Within r2SCAN+rVV10, an O atom (in C6H14O3V; bonded to C and V, and to Hf of the surface; one of 2 alike) of the adsorbed product of the step O-H* + VO(OiPr)3 → O-VO(OiPr)2* + iPrOH on hydroxylated monoclinic HfO2(-111) surface (2.3 terminal OH/nm², 2.3 bridging OH/nm²) (at a coverage of 0.76/nm²) (remark: the product may have lower forms) is found to have a r(O-C) of 1.46 Å, a r(O-V) of 1.87 Å, an interatomic distance of the O-Hf bond (adsorbate to substrate) of 2.26 Å and a z coordinate relative to the highest non-hydrogen atom of the slab without adsorbate of 0.4 Å.